compound	case	theory	remark	energy relative to the polar form [meV per 5-atom cell]
an α-In2Se3-type monolayer of AlGaTe3 (Te-Al-Te-Ga-Te from the bottom)	the polar form is the one with its fourfold metal below, in a form with the polarity reversed, on its own relaxed lattice	r2SCAN	not checked against measurements; the gap closes away from the polar form, so it's sensitive to the k-mesh; the polar form is unstable	-363.59